## Ba2FeO2F2 (I4/mmm), on the lattice of Sr2FeO2F2
PET-OMat-S (machine-learned potential) results
remark: without LO-TO splitting
highest zone-center phonon frequency: 473 cm⁻¹

## Y-Zn-Ga compound YZn2Ga2 (I4/mmm)
DFT (r2SCAN) results
remark: without LO-TO splitting
highest zone-center phonon frequency: 257 cm⁻¹

## Zr-Mn-V-Pt compound Zr2MnVPt4 (Cmmm)
DFT (r2SCAN) results
remark: without LO-TO splitting
highest zone-center phonon frequency: 251 cm⁻¹

## ScZrNi4Ga2 (P-6m2)
MACE-MPA-0 (machine-learned potential) results
remark: without LO-TO splitting
highest zone-center phonon frequency: 238 cm⁻¹